gas-phase dissociative electron attachment e⁻ + Ta(NtBu)(NEt2)2 → Ta(NEt2)2 + NtBu⁻; PBE0-D3(BJ)//ωB97X-D3(BJ) (remark: not checked against measurements); thermochemical threshold energy at 0 K 5.67 eV
gas-phase ion-pair formation e⁻ + P(OMe) → P⁻ + OCH3⁺ (rearranged) + e⁻; PBE0-D3(BJ)//ωB97X-D3(BJ) (remark: not checked against measurements); thermochemical threshold energy at 0 K 9.82 eV
gas-phase dissociative electron attachment e⁻ + Co(CO)2(NO)(NCMe) → Co(CO)2(NCMe) + NO⁻, NCMe: acetonitrile; r²SCAN-D4//ωB97X-D3(BJ) (remark: not checked against measurements); thermochemical threshold energy at 0 K 2.11 eV
gas-phase DEA channel AlCl3(CO) + e⁻ → AlCl2(CO)⁻ (as loosely bound fragments) + Cl; r²SCAN-D4//ωB97X-D3(BJ) (remark: not checked against measurements); thermochemical threshold energy at 0 K 3.24 eV
the gas-phase dissociative ionization e⁻ + Zr(NEt2) → Zr + NEt2⁺ (rearranged) + 2 e⁻; CCSD(T)//ωB97X-D3(BJ) (remark: not checked against measurements; a ground state's spin is unsure; an atom's spin-orbit lowering may be too small); thermochemical threshold energy at 0 K 8.72 eV
the gas-phase ion-pair formation e⁻ + RhCl(PF3) → RhCl⁺ + PF3⁻ + e⁻; ωB97M-V//ωB97X-D3(BJ) (remark: not checked against measurements; a ground state's spin is unsure); thermochemical threshold energy at 0 K 11.02 eV
the gas-phase ion-pair formation e⁻ + As(SiMe3)Cl2 → AsCl2⁻ + SiMe3⁺ + e⁻; r²SCAN-D4//ωB97X-D3(BJ) (remark: not checked against measurements; a ground state's spin is unsure); thermochemical threshold energy at 0 K 7.25 eV
gas-phase ion-pair formation e⁻ + Mo(EtCp)(CO) → Mo(CO)⁺ + EtCp⁻ + e⁻; B2GP-PLYP-D3(BJ)//ωB97X-D3(BJ) (remark: not checked against measurements; spin-contaminated); thermochemical threshold energy at 0 K 9.10 eV
gas-phase ion-pair formation e⁻ + GeMeI3 → GeI3⁻ + CH3⁺ + e⁻; CCSD(T)//ωB97X-D3(BJ) (remark: not checked against measurements); thermochemical threshold energy at 0 K 9.05 eV
gas-phase dissociative electron attachment e⁻ + ZnMe(NMe2) → Zn(NMe2)⁻ + CH3; PBE0-D3(BJ)//ωB97X-D3(BJ) (remark: not checked against measurements); thermochemical threshold energy at 0 K 1.79 eV
gas-phase dissociative electron attachment e⁻ + SiMe(OMe)3 → Si(OMe)3⁻ + CH3; r²SCAN-D4//ωB97X-D3(BJ) (remark: not checked against measurements); thermochemical threshold energy at 0 K 2.58 eV
polar dissociation of an isolated Mo(CO)3(PH3) molecule to Mo(CO)2(PH3)⁻ and CO⁺ by electron impact; B2GP-PLYP-D3(BJ)//ωB97X-D3(BJ) (remark: not checked against measurements); thermochemical threshold energy at 0 K 15.00 eV